DFT results

At the r2SCAN level, the (001) surface plane of CaGaAs in Pnma, No. 62 shows a WF of 3.94 eV.

At the r2SCAN level, the (010) surface plane of Y3Pd in Pnma, No. 62 shows a WF of 2.89 eV.